First-principles data

According to DFT-r2SCAN, YLaPS [No. 160] has a nearest-neighbour bond length d(Y–P) of 2.81 Å, a nearest-neighbour bond length d(Y–S) of 2.86 Å and a nearest-neighbour bond length d(La–P) of 2.93 Å.

According to r2SCAN+rVV10, Sr4N2AtBr [No. 166] has a conduction-band density-of-states effective mass of 0.51 m0, an effective density of states at the conduction band edge at room temperature of 9.2e+18 per cm³, an energy of the next conduction band above the lowest one of 0.49 eV, a hole effective mass mh* of 12 m0, a hole DOS mass mdh of 24 m0 and an effective density of states in the valence band at room temperature of 2.9e+21 per cm³.

At the DFT-r2SCAN level, In2AuBaSi [No. 107] shows a nearest-neighbour bond length d(Au–Si) of 2.46 Å, a nearest-neighbour bond length d(Au–In) of 2.84 Å and a nearest-neighbour bond length d(Ba–Si) of 3.50 Å.

According to r2SCAN+U, MnBa2SbO6 [No. 139] has a Curie temperature (Tc) of 90 K, a molecular-field ordering temperature of 116 K, a paramagnetic Curie–Weiss temperature of 116 K, a total magnon bandwidth W_mag of 30 meV, a spin-wave stiffness coefficient of 78 meV Å² and an Aex of 0.93 pJ/m.